amorphous W52Ta26Si15P7 alloy
functional: DFT (r2SCAN)
remark: a learned potential made the glass
ρKG(300 K): 182 μΩ cm

a-Cu58Si28P14
functional: DFT (r2SCAN)
remark: a learned potential made the glass
ρKG(300 K): 215 μΩ cm